{"formula": "elemental silicon", "case": "substitutional In dopant, charge 0, spin 1/2, about Cs symmetry, nucleus: Si with 4 Si at 2.35 to 2.36 Å, 3.72 Å from the atom with the most spin", "xc": "DD-PBE0 on HSE06 geometries", "remark": "the cell is far too small for this state; the isotropic part lacks core polarization", "isotropic part of the ²⁹Si hyperfine tensor [MHz]": -4.03, "silicon-29 dipolar hyperfine coupling constant (A∥ − A_iso)/2 [MHz]": -3.49}